Simulation summary

GaTi$_2$C MAX phase (space group P6$_3$/mmc), r2SCAN structure by PBEsol => Fermi velocity averaged over the Fermi surface 4.84 ×10⁵ m/s